DFT results

Compound, Case, Method, Ru–C separation for the bond that undergoes scission in the reaction [angstrom], Mayer bond order for the ruthenium–carbon bond that undergoes cleavage in the reaction, H–O separation for the bond that undergoes scission in the reaction [angstrom], Mayer bond order for the hydrogen–oxygen bond that undergoes cleavage in the reaction, Ru–O separation for the bond created by the reaction [angstrom], Ru–O Mayer BO (bond made in the reaction)
reactant complex of the gas-phase reaction Ru(C2H5)Cp(CO)2 + SiF(OH)(OSiH3)2 → Ru(OSiF(OSiH3)2)Cp(CO)2 + C2H6, singlet; second reactant: a molecular model of a silanol beside a fluoride; surface modeled: silica, ωB97X-D3(BJ), 2.14, 0.90, 0.97, 0.87, 3.75, 0.00